DFT results

crystal, system, theory, remark, quadrupole coupling C_Q of ¹⁷O [MHz], field-gradient asymmetry η
"a-InGaZnO4 (low density, 4.75 g/cc)", "O atom (bonded to 2 Ga and 1 Zn at 1.82 to 1.94 Å) (the higher in coupling of 2 such), defect-free, quenched sample 6", r2SCAN, such values missed their lab check; a learned potential made the glass, 6.01, 0.32